- potassium metaarsenate (space group No. 19): HSE06 calculated band-gap energy 5.4 eV
- Rb2NiFeS4 (rubidium nickel iron sulfide) (space group No. 70): r2SCAN+rVV10 average electron effective mass 2.10 m₀
- CsIn2Sn2Br7 (cesium indium tin bromide) (space group No. 44): r2SCAN+rVV10 per-atom electron population of the occupied Cs(5p) states 6.0, occupied Cs 5p band center relative to the valence band maximum -8.33 eV, per-atom electron population of the occupied In(5s) states 1.8, occupied In 5s band center relative to the valence band maximum -3.13 eV, per-atom electron population of the occupied In(5p) states 0.9, per-atom electron population of the occupied Sn(5s) states 1.8
- RbTlIrCl6 (rubidium thallium iridium chloride) (space group No. 149): r2SCAN+rVV10 shifted to the HSE06 gap static refractive index n(0) 2.58, ε_inf 6.67, n at 589 nm 1.53, Δn(λ → ∞) 0.583, Δn(589 nm) 0.641, optical absorption edge at 1 μm⁻¹ (direct transitions only) 0.76 eV
- U3O7F (space group No. 38): HSE06 calculated band-gap energy 3.1 eV
- Ba2ScAlO5 (barium scandium aluminum oxide) (space group No. 8): r²SCAN calculated minimum direct band gap 2.36 eV
- KTlBeBr4 (potassium thallium beryllium bromide) (space group No. 11): r2SCAN+rVV10 energy above the convex hull 0.0 meV atom⁻¹, cohesive energy Ec 3.24 eV per atom, D_calc 4.59 g/cm3, formation energy E_f calculated with spin–orbit coupling (SOC) -1.340 eV per atom
- Na3Sc3CrO8 (space group R-3m): HSE06 largest sphere-integrated Cr moment magnitude 1.73 μ_B
- intermetallic Mg6In2Al (space group No. 15): r²SCAN Al NQCC (absolute value) 2.38 MHz, highest NQR transition frequency for Al 0.693 MHz
- NaBeB3O6 (space group No. 33): r2SCAN shifted to the HSE06 gap refractive index for 589 nm light polarised parallel to the a-axis 1.52, refractive index along the b axis at 589 nm 1.58, nc(589 nm) 1.51
- copper aluminate (space group No. 1): r2SCAN+U energy above the convex hull 57 meV atom⁻¹, D_calc 4.57 g/cm3; vs expt.: CuAl2O4 (spinel, Fd-3m): density = 4.6 g/cm³ (X-ray density)
- Ca2Rh3P3 (calcium rhodium phosphide) (space group No. 59): r²SCAN lightness (L*) 77, CIELAB a* 0.00, b* 6, chroma in the CIE L*a*b* colour space 6
- intermetallic ZrCo4Zn8 (space group No. 139): r²SCAN NN Co–Co separation 2.42 Å, dNN(Co–Zn) 2.46 Å, dNN(Zr–Zn) 2.89 Å
- Sc4Ir3Zn (space group I4/mmm): r²SCAN elastic modulus c11 245 GPa, elastic modulus c12 97.1 GPa, elastic modulus c13 117 GPa, elastic modulus c33 207 GPa, elastic modulus c44 77.2 GPa, elastic modulus c66 51.0 GPa
- Hf2Pt2GaBi (space group I-42d): r²SCAN shear elastic modulus 60.5 GPa, tensile modulus 159 GPa, Poisson coefficient 0.31, D_calc 13.5 g/cm3, bulk modulus −V(∂P/∂V) 142 GPa, universal anisotropy index A^U 0.18
- RbMnSn2I8 (rubidium manganese tin iodide) (space group No. 2): r2SCAN+U+rVV10 dNN(Mn–I) 2.79 Å, dNN(Sn–I) 2.91 Å, dNN(Rb–I) 3.64 Å